Simulation summary

Al$_3$Ta (213) [I4/mmm, No. 139], outer planes as cut: Ta/Al/Al/Al at depths of 0.0/0.4/0.7/1.1 Å, axes: 3.8 × 3.8 × 8.6 Å by rev-vdW-DF2 (remark: not checked against measurements) -> surface energy per unit area (at mid-range chemical potentials) 2.65 J/m2, surface energy per unit area (Al-poor limit) 2.54 J/m2, surface energy per unit area (Al-rich limit) 2.75 J/m2
B-Nb2O5 [C2/c], Gd on Nb's site by DD-RSH-CAM (remark: a further charge may be stable) -> maximum stable charge state, q$_{max}$ 0.00 e, lower limit of the stable charge states -2 e
the reaction AlH(CH3)2* → AlH(CH3)* + CH3* on Al/Ni-terminated NiAl(110) precovered with 12.8 Al per nm², 0.94 nm² cell by RPBE//rev-vdW-DF2 (remark: an adsorbed state may be short-lived; the surface itself rearranges) -> activation energy of the reverse reaction from the separately adsorbed products 0.40 eV
wurtzite-structure ZnO containing 8.33 at.% lithium and 8.33 at.% boron relative to total cations, unstressed single-domain crystal, disorder represented by a single Zn$_{40}$Li$_4$B$_4$O$_{48}$ quasirandom cell by r2SCAN+rVV10 (remark: not checked against measurements) -> C$_{11}$ 169 GPa, C$_{12}$ 97 GPa, C$_{13}$ 89 GPa, C$_{33}$ 190 GPa, C$_{44}$ 36 GPa